Computed values

At the r2SCAN + SOC level, rhombohedral potassium hexafluorophosphate (R-3) shows a valence spin splitting of 0.00 meV, a valence spin splitting coefficient α of 0.00 eV Å, a conduction spin splitting of 0.00 meV and a conduction spin splitting coefficient α of 0.00 eV Å.